DFT results

crystal	symmetry	case	functional	remark	energy relative to the Pmm2 order [meV/atom]
Mo2S3Se	Pmn21	-	HSE06	doubtful: it includes the strain energy of another functional's geometry	-1.202
AlPb₂NbO₆	No. 107	Amm2 ordering, 100% unlike pairs	r2SCAN	-	-10.70